DFT results

crystal & symmetry & system & theory & remark & bulk modulus [GPa] \\
\hline
PdAu₄Ag & F4̄3m & - & EAM (force field) & - & 139 \\
Zn3STe2 & Imm2 & - & PET-OMat-S (machine-learned potential) & - & 48 \\
Zn₃Al₂O₆ & R3m & - & PBEsol & - & 177 \\
Y₂CBrCl & Cm & Cm ordering & PET-OMAD-S+D3(BJ) (machine-learned potential) & - & 47 \\
LiSnNO & Pmmn & - & PET-OMAD-S (machine-learned potential) & - & 105 \\
Zn2Hg2SSe3 & R3m & - & PET-OMat-S (machine-learned potential) & - & 49 \\
MgGaInSe₂STe & P1 & - & PET-MAD-S 1.6 (machine-learned potential) & - & 34 \\
K2TaRuO6 & Fm-3m & - & r²SCAN & not the ground state & 196 \\
InAlCl₆ & C2 & - & r2SCAN+D3(BJ) & - & 20 \\
Zn₂AlNSe₂ & Cmc2₁ & - & SevenNet-0+D3(BJ) (machine-learned potential) & - & 83 \\
Sc₃CoAl₃Ge₂ & P6̄2m & - & PET-OMat-S (machine-learned potential) & - & 100 \\
LaMo₂Si₂C & P4/mmm & - & MACE-MPA-0 (machine-learned potential) & - & 176 \\
Cu9AuSn2 & P4/mmm & on the lattice of Pd9AuSn2 & r²SCAN & - & 46 \\
Cd₆HgSe₇ & R3m & - & PET-OMAD-S+D3(BJ) (machine-learned potential) & - & 56 \\
SrLi₂Ni & Cmcm & - & r²SCAN & - & 26 \\
AuNi₂InSn₄ & P3̄m1 & - & PBEsol & - & 90 \\